compound  case  functional  remark  result
tetragonal (P42/nmc) ZrO2 with Al on 12.5% of the cation sites and Ta on 12.5% of the cation sites  stress-free, one quasi-random Zr24Al4Ta4O64 cell  r2SCAN+rVV10  the tetragonal cell is distorted, and is tetragonal only on average  effective CN of Al 4.6; mean interatomic distance from Al to its bonded neighbors 1.862 Å; effective CN of Zr 6.3; mean interatomic distance from Zr to its bonded neighbors 2.126 Å; effective CN of Ta 5.8; mean interatomic distance from Ta to its bonded neighbors 2.001 Å
tetragonal (P42/nmc) Hf0.5Zr0.5O2 with Al on 6.25% of the cation sites, compensating vacancies on 1.56% of the O sites and uncompensated vacancies on 1.56% of the O sites  stress-free, one quasi-random Hf15Zr15Al2O62 cell  r2SCAN+rVV10  -  effective CN of Al 4.0; mean interatomic distance from Al to its bonded neighbors 1.825 Å; effective CN of Hf 6.4; mean interatomic distance from Hf to its bonded neighbors 2.126 Å; effective CN of Zr 6.4; mean interatomic distance from Zr to its bonded neighbors 2.149 Å